Task: estimate the DFT-LDA result for antimony on the lead site (site 4 of 5) in triclinic Pb₅SnSSe₅ in P1 (1/15 substitution) (remark: doubtful: it includes the strain energy of another functional's geometry).
Answer: ΔE_sub 0.9 eV

Task: estimate the DFT-LDA result for germanium on the gallium site (site 1 of 2) in monoclinic gallium aluminum arsenide GaAl₃As₄ in Cm (1/4 substitution) (remark: doubtful: it includes the strain energy of another functional's geometry).
Answer: ΔE_sub 1.3 eV

Q: What does MACE-MPA-0 (machine-learned potential) give for calcium on the hafnium site in monoclinic hafnium disilicide in C2/c (1/10 substitution)?
A: The ΔE_sub is 2.1 eV.

Q: What does SevenNet-l3i5 (machine-learned potential) give for iron on the copper site (site 3 of 3) in trigonal Mg₃IrCu₂ intermetallic in P-3m1 (1/12 substitution)?
A: The ΔE_sub is 0.9 eV.

Q: What does DFT (PBEsol) give for cadmium on the molybdenum site in Chevrel-phase Mo₃Te₄ (1/12 substitution)?
A: The ΔE_sub is 1.5 eV.

Task: estimate the PET-MAD-S 1.6 (machine-learned potential) result for Sn substituting for Mg in Mg2WRh3 in P4/mmm (1 in 8).
Answer: ΔE_sub -0.4 eV

Q: What does r2SCAN meta-GGA give for phosphorus on the sulfur site (site 1 of 2) in monoclinic Pb₅S₃Se₂ in C2/m (1/9 substitution) (remark: doubtful: it includes the strain energy of another functional's geometry)?
A: The ΔE_sub is 2.0 eV.

Q: What does SG4 give for silicon on the gold site in δ-AuSn in P6₃/mmc (1/16 substitution) (remark: doubtful: it includes the strain energy of another functional's geometry)?
A: The ΔE_sub is 0.9 eV.

Task: estimate the r2SCAN meta-GGA result for bromine on the sulfur site (5-fold site) in orthorhombic manganese tin sulfide Mn₂SnS₄ in Cmmm (1/16 substitution).
Answer: ΔE_sub 0.4 eV

Q: What does r2SCAN meta-GGA give for tungsten on the zirconium site (site 1 of 4) in trigonal hafnium zirconium molybdenum nitride HfZr₄MoN₆ in P3m1 (1/16 substitution)?
A: The ΔE_sub is 2.9 eV.

Task: estimate the MACE-MPA-0 (machine-learned potential) result for Sc substituting for U in UAl2 in Fd-3m (1 in 8).
Answer: ΔE_sub -0.8 eV

Q: What does r2SCAN+rVV10 give for manganese on the tin site in 2H-tin(IV) sulfide (1/9 substitution)?
A: The ΔE_sub is -0.5 eV.

Task: estimate the r2SCAN meta-GGA result for Cu substituting for Rh (site 2 of 3) in La2ScRh4Si3 in C222 (1 in 12).
Answer: ΔE_sub 1.8 eV

Task: estimate the r2SCAN meta-GGA result for titanium on the hafnium site in tetragonal hafnium cobalt germanide HfCoGe₂ in P4/nmm (1/8 substitution).
Answer: ΔE_sub 0.4 eV

Task: estimate the DFT (PBEsol) result for Zn substituting for Nb in D022 NbPd3 in I4/mmm (1 in 9).
Answer: ΔE_sub 0.5 eV

Q: What does HSE06 hybrid DFT give for phosphorus on the oxygen site (3-fold site) in monoclinic Sr₂InSbO₆ in C2/m (1/18 substitution) (remark: doubtful: it includes the strain energy of another functional's geometry)?
A: The ΔE_sub is 6.4 eV.

Q: What does BEEF-vdW give for Nb substituting for Ta in Tl3TaS4 in I-43m (1 in 4)?
A: The ΔE_sub is 0.1 eV.

Task: estimate the BEEF-vdW result for ruthenium on the iridium site in tetragonal IrNi₂Zn₄ intermetallic in I4/mmm (1/4 substitution).
Answer: ΔE_sub 0.6 eV

Q: What does SevenNet-l3i5 (machine-learned potential) give for antimony on the cadmium site (site 2 of 2) in tetragonal magnesium cadmium zinc selenide Mg₃Cd₃Zn₂Se₈ in P-4 (1/6 substitution)?
A: The ΔE_sub is 1.7 eV.

Q: What does mBEEF give for manganese on the cadmium site (next to 2 S, 1 Se and 1 Te) in triclinic Cd₆S₄SeTe in P1 (1/12 substitution) (remark: doubtful: it includes the strain energy of another functional's geometry)?
A: The ΔE_sub is -0.3 eV.

Task: estimate the DFT (PBEsol) result for bromine on the oxygen site in cubic iridium dioxide in Pa-3 (1/16 substitution).
Answer: ΔE_sub 4.8 eV

Task: estimate the vdW-DF2 result for tantalum on the zirconium site in tetragonal zirconium ruthenium platinum silicide Zr₂RuPt₃Si₄ in P-4m2 (1/8 substitution) (remark: doubtful: it includes the strain energy of another functional's geometry).
Answer: ΔE_sub 1.9 eV

Q: What does HSE06 hybrid DFT give for Ag substituting for Rh in Nb2RhCo2 in P4/mbm (1 in 6)?
A: The ΔE_sub is 1.5 eV.

Task: estimate the PET-OMAD-S (machine-learned potential) result for Si substituting for As (site 2 of 2) in In4PAs2Sb in I-4 (1 in 8).
Answer: ΔE_sub 1.2 eV

Q: What does DFT (PBEsol) give for Mn substituting for Cr in Rb3CrO8 in I-42m (1 in 4) (remark: doubtful)?
A: The ΔE_sub is 1.7 eV.

Task: estimate the DFT (PBEsol) result for barium on the lanthanum site in rhombohedral Ca₂LaAl₉ intermetallic in R-3m (1/4 substitution).
Answer: ΔE_sub 0.9 eV

Q: What does PET-OMat-S (machine-learned potential) give for selenium on the phosphorus site in cubic strontium magnesium phosphide Sr₃MgP in Pm-3m (1/8 substitution)?
A: The ΔE_sub is -1.1 eV.

Task: estimate the DFT-LDA result for gold on the magnesium site (4-fold site) in ordered inverse spinel magnesium orthotitanate (1/8 substitution) (remark: doubtful: it includes the strain energy of another functional's geometry).
Answer: ΔE_sub 7.6 eV

Task: estimate the PET-OMat-S (machine-learned potential) result for yttrium on the barium site in rhombohedral barium osmium fluoride BaOsF₆ in R-3m (1/4 substitution).
Answer: ΔE_sub 0.8 eV

Q: What does MS0 give for cadmium on the zinc site in monoclinic SrZnOTe in P2₁ (1/8 substitution) (remark: doubtful: it includes the strain energy of another functional's geometry)?
A: The ΔE_sub is 0.4 eV.

Q: What does DFT (PBEsol) give for gallium on the zinc site in hexagonal sodium zinc phosphide NaZnP in P6₃/mmc (1/8 substitution)?
A: The ΔE_sub is 1.0 eV.

Q: What does r2SCAN meta-GGA give for tellurium on the selenium site (site 3 of 4) in trigonal GeSb₄Se₇ in P-3m1 (1/28 substitution) (remark: doubtful: it includes the strain energy of another functional's geometry)?
A: The ΔE_sub is 0.2 eV.